Simulation summary

The (110) face of LiBa2RuO6 [Fm-3m, #225] (5.6 Å thick) was studied in HSE06, where its electron affinity (EA) equals 4.60 eV. Within PBEsol, Fe3Co3Ni2 [R-3m, #166] is found to have a D(E) averaged from about 0.4 eV below to about 0.4 eV above E_F of 1.348 states/eV per atom, a spin polarization ratio near the Fermi energy of -26.28 % and a highest spin moment of any atom of 2.307 μB. Within WC, ZrIrCuAl [F-43m, #216] is found to have a computed energy gap of 0.00 eV. The (11-20) face of Pd2NiGe4 [R-3m, #166] (3.9 Å thick) was studied in HSE12s, where its computed energy gap equals 0.00 eV. A V_C[0] center in Si3C [Cmcm, #63] (calculated in a cell of 32 atoms) was studied in vdW-DF3-opt1, where its D(E) averaged from about 0.4 eV below to about 0.4 eV above E_F equals 0.148 states/eV per atom. The (100) face of Au2AgIn2 [Pmmn, #59] (9.2 Å thick) was studied in WC, where its work function φ equals 4.46 eV. A S_N center (next to 3 Mo and 3 V) in TiVMo2N4 [P-6m2, #187] (1 of 16 replaced) was studied in HSE06 (remark: doubtful: it includes the strain energy of another functional's geometry), where its energy of substitution equals 1.62 eV. A Sn_Sb center (10-fold site) in Ni5Sb2 [P-1, #2] (1 of 8 replaced) was studied in SevenNet-0 (machine-learned potential) (remark: doubtful), where its energy of substitution equals -0.12 eV. Within r2SCAN, Bi substituting for Ge (4-fold site) in Y2Pd4GaGe3 [C222] (1 in 9) is found to have a D(E) averaged from about 0.4 eV below to about 0.4 eV above E_F of 0.481 states/eV per atom. Within HSE06, Sc7Co2Se2 [Imm2, #44] is found to have a D(E) averaged from about 0.4 eV below to about 0.4 eV above E_F of 0.481 states/eV per atom. The (10-10) surface of MgAu4Zn2Al [R-3m] (5.2 Å film) was studied in PBEsol, where its E_surf equals 0.84 J m⁻². Within PBEsol, the (010) surface of InAu2SnBi [C2/m] (6.7 Å film) is found to have an E_surf of 0.65 J m⁻². Within MS-PBEl, HfTa2NbN4 [P3m1, #156] is found to have a D(E) averaged from about 0.4 eV below to about 0.4 eV above E_F of 0.225 states/eV per atom. Within PBEsol, the (010) face of Ti5CrN6 [C2/m, #12] (8.9 Å thick) (remark: not the ground state) is found to have a work function φ of 3.35 eV. Within r2SCAN, the (111) face of Zr3Sn [Pm-3m, #221] (10.2 Å thick) is found to have a D(E) averaged from about 0.2 eV below to about 0.2 eV above E_F of 1.086 states/eV per atom. Within HISS, the (100) face of Au4GaSnSb2 [I4/mmm, #139] (5.6 Å thick) (remark: doubtful: it includes the strain energy of another functional's geometry) is found to have an E_surf of 0.45 J m⁻².